Simulation summary

Task: estimate the GGA-PBEsol result for RuCoPtNi in P4mm, no. 99.
Answer: formation energy from the elements 0.03 eV atom⁻¹

Task: estimate the GGA-PBE result for MgCd2Zn2Se5 in C2/m, no. 12.
Answer: formation energy from the elements -0.57 eV atom⁻¹

Q: What does r²SCAN give for TaW2Mo in C2/c?
A: The formation energy from the elements is -0.08 eV atom⁻¹.

Q: What does GGA-PBEsol give for YLuTa2O8 in C2, no. 5 (remark: doubtful: it includes the strain energy of another functional's geometry)?
A: The formation energy from the elements is -3.29 eV atom⁻¹.

Q: What does GGA-PBE give for NiIn3 in Immm, no. 71 (remark: doubtful: it includes the strain energy of another functional's geometry)?
A: The formation energy from the elements is 0.04 eV atom⁻¹.

Q: What does GGA-PBEsol give for Ge2SbGaSe5 in P3m1 (remark: doubtful: it includes the strain energy of another functional's geometry)?
A: The formation energy from the elements is -0.34 eV atom⁻¹.

Task: estimate the PET-MAD-S 1.6 (machine-learned potential) result for Zn5S4Se in I-4m2.
Answer: formation energy from the elements -0.99 eV atom⁻¹

Q: What does PET-MAD-S 1.6 (machine-learned potential) give for a two-dimensional crystal of NbMoS4?
A: The formation energy from the elements is -1.11 eV atom⁻¹.

Task: estimate the WC result for Ta2VC3 in P-3m1, no. 164 (remark: doubtful: it includes the strain energy of another functional's geometry).
Answer: formation energy from the elements -0.58 eV atom⁻¹

Task: estimate the GGA-PBE result for Sc2Ge2Te5 in P-3m1 (remark: doubtful: it includes the strain energy of another functional's geometry).
Answer: formation energy from the elements -0.67 eV atom⁻¹

Task: estimate the r²SCAN result for Co2NiAg in Pmm2, no. 25 (remark: doubtful: it includes the strain energy of another functional's geometry).
Answer: formation energy from the elements 0.32 eV atom⁻¹

Task: estimate the GGA-PBEsol result for In3Sn in C2/m, no. 12.
Answer: formation energy from the elements -0.01 eV atom⁻¹

Q: What does LDA give for TaWMo in Amm2 (remark: doubtful: it includes the strain energy of another functional's geometry)?
A: The formation energy from the elements is -0.09 eV atom⁻¹.

Task: estimate the PBE+U result for EuLaCo2Ge4 in Immm, no. 71.
Answer: formation energy from the elements -0.49 eV atom⁻¹

Task: estimate the PET-OMAD-S (machine-learned potential) result for Ge2C in Fd-3m.
Answer: formation energy from the elements 0.82 eV atom⁻¹

Q: What does GGA-PBE give for Nb4CN3 in P3m1?
A: The formation energy from the elements is -0.59 eV atom⁻¹.